Formula  Space group  System  Theory  Computed E$_{gap}$ [eV]
La$_{0.875}$Y$_{0.125}$VO$_{4}$  No. 141  disordered solid solution  HSE06 hybrid DFT  4.57